Calculated properties

Within HSE06 hybrid DFT, YLF (LiYF4) in I41/a is found to have a calculated E_gap of 10.29 eV. Experiment gives it an optical gap of 10.7 eV (single crystal, reflection spectra).
A neutral copper-on-silver antisite (Cu_Ag) (next to 8 Ag and 4 Cu) in Ag7Cu intermetallic in I4/mmm (32-atom cell, Ag-rich) was studied in r2SCAN meta-GGA, where its formation energy E_f equals -0.12 eV.
Within DFT (PBEsol), the (001) surface plane of IrIn2O6 (iridium indium oxide) in Pnnm (13.1 Å film) is found to have a DOS within ~0.2 eV of E_F of 0.575 states/eV per atom.
bismuth pyrotitanate (Bi2Ti2O7) in C2/m was studied in r2SCAN meta-GGA, where its volume per atom equals 14.6 Å³/atom.
Within MS1, niobium-site zirconium (Zr_Nb) in niobium monosulfide (NbS) in P3m1 (1 in 18) (remark: doubtful: it includes the strain energy of another functional's geometry) is found to have a substitutional energy of -1.46 eV.
Within DFT (PBEsol), cobalt-site antimony (Sb_Co) in epsilon-cobalt monosilicide (6.25% Sb) is found to have an a-axis length of 4.457 Å, a mean distance between the dopant and its 13 nearest neighbours of 2.658 Å and a relative change in mean atomic volume of 4.968 %.
Within PBEsol+SOC, ruthenium (Ru) is found to have a DOS within ~0.4 eV of E_F of 0.824 states/eV per atom.
3R delafossite CuYO2 (10-10) (4.1 Å film) was studied in DFT-LDA (remark: doubtful: it includes the strain energy of another functional's geometry), where its surface formation energy equals 2.18 J m-2.
V2SeS in Pmc21 was studied in DFT (PBEsol), where its E_form equals -0.82 eV per atom.
Within HSE06 hybrid DFT, Sc2Zr2O7 (scandium zirconium oxide) in C2/m is found to have an a-axis length of 6.676 Å, a lattice constant b of 8.996 Å, a c lattice constant of 5.481 Å, a crystal density of 3.946 g/cc, a mean nearest-neighbour distance of 1.985 Å and a conventional unit-cell parameter β of 100.7 °.
Within rev-vdW-DF2, TiTa2Ru5Al2 intermetallic in P4/mmm is found to have a DOS within ~0.2 eV of E_F of 0.340 states/eV per atom.
CaMg2CdSe4 (calcium magnesium cadmium selenide) in I4/mmm was studied in DFT (PBEsol), where its elastic stiffness c44 equals 32.33 GPa, its ν_H equals 0.260, its longitudinal sound speed in the polycrystalline material equals 4.781 km s⁻¹, its polycrystalline transverse sound velocity equals 2.722 km s⁻¹ and its θ_D from the mean sound velocity equals 320.1 K.